Mn₃B₄ (space group Immm, No. 71), transition: Curie by r2SCAN linear response -> mean-field Curie temperature from linear-response theory 1263 K, paramagnetic Curie temperature θ_p from linear-response theory 1253 K, energy width of the spin-wave dispersion from a linear-response (LR) calculation 542 meV, spin-wave stiffness D from linear response 248 meV Å² [measured: Curie-Weiss temperature = -543 K (orthorhombic)]
Zr₃NbMo₄N₈ (space group Pm, No. 6) by DFT (r2SCAN) -> formation energy -1.15 eV per atom
Ag₅(HF₂)₂F₈ (space group C2/m, No. 12) by DFT (r2SCAN) -> highest magnetic moment on any atom 0.56 μB, saturation magnetization 0.00 T, FM stabilisation energy against the most favourable competing order -21 meV per magnetic atom
Mg₈NiIn₂ (space group Immm, No. 71) by DFT (r2SCAN) -> cell volume per atom 21.0 Å³/atom
Ta₆Pt (space group R3̄m, No. 166) by DFT (r2SCAN) -> formation energy -0.20 eV per atom
Mo₂O₅ (space group Pnna, No. 52) by r2SCAN+U -> stabilization energy of the best altermagnetic state over the best non-altermagnetic state -3.1 meV per magnetic atom
Pd6Ir2S9 (space group R-3c) by the learned potential PET-MAD, at its own relaxed structure and not DFT's -> mean atomic volume of the MLFF-optimized structure 18.73 Å³/atom, formation energy from a machine learning potential at its own optimized geometries -0.394 eV per atom, formation energy with respect to competing phases, with relaxations and energies from the same ML interatomic potential 93 meV/atom
Sr2PbTe3 (space group Immm) by r2SCAN+rVV10 -> volumetric mass density 5.85 g/cm³, energy relative to competing phases 14 meV/atom, cohesive energy per atom 3.93 eV per atom
YMn₄C₃ (space group P4/mmm, No. 123) by DFT (r2SCAN) -> highest magnetic moment on any atom 1.88 μB, saturation magnetization 1.02 T, absolute DOS spin polarization at E_F 16 %, FM stabilisation energy against the most favourable competing order 9 meV per magnetic atom
Mn₂TeCl₂ (space group I4̄m2, No. 119) by a test of r2SCAN+rVV10's magnetic order (no splitting calculated) -> average altermagnetic splitting ⟨ΔE⟩ from HSE06 0.000 eV
BeGaSiP₃ (space group P1, No. 1) by r2SCAN+rVV10 -> formation energy -0.46 eV per atom
Ti₄Fe₁₆AlSi₁₁ (space group I4/mmm, No. 139) by DFT (r2SCAN) -> total magnetic moment per atom 0.00 μB/atom
K₅Ti₂F₁₃ (space group Cm, No. 8) by GW (G0W0 from r2SCAN) -> calculated bandgap 7.98 eV
ZrV₂O₅ (space group Cmcm, No. 63) by r2SCAN+U -> highest magnetic moment on any atom 1.50 μB, saturation magnetization 0.00 T, FM stabilisation energy against the most favourable competing order -11 meV per magnetic atom
AlSbO4 (space group P-421m) by DFT (r2SCAN) -> incompressibility 221 GPa
Li₃CaCuTe₃ (space group R3m, No. 160) by r2SCAN+rVV10 -> formation energy -1.12 eV per atom
CuAu5Se3 (space group P21/m) by r2SCAN+rVV10 -> volumetric mass density 10.27 g/cm³, energy relative to competing phases 103 meV/atom, cohesive energy per atom 3.46 eV per atom, N(E_F) 0.01 per eV per atom
BiCd₂Cl₇ (space group P2₁, No. 4) by HSE06+D3 -> calculated direct band gap 4.55 eV, volumetric mass density 3.84 g/cm³, energy relative to competing phases 58 meV/atom
Y₈Si (space group Pbcm, No. 57) by DFT (r2SCAN) -> cell volume per atom 31.8 Å³/atom
Nb₂V₅Cu₃ (space group P3̄m1, No. 164) by DFT (r2SCAN) -> highest magnetic moment on any atom 1.50 μB, saturation magnetization 0.02 T, absolute DOS spin polarization at E_F 7 %
FeO₃ (space group I222, No. 23) by r2SCAN+U -> total magnetic moment per atom 0.00 μB/atom
PdHf₂O₆ (space group P321, No. 150) by DFT (r2SCAN) -> total magnetic moment per atom 0.00 μB/atom
Li2CuScN2 (space group P-4m2) by DFT (PBEsol) -> formation energy -0.61 eV per atom
La₄AsO₂ (space group R3̄m, No. 166) by r2SCAN+rVV10 -> volumetric mass density 5.71 g/cm³, energy relative to competing phases 125 meV/atom, cohesive energy per atom 5.86 eV per atom, N(E_F) 0.52 per eV per atom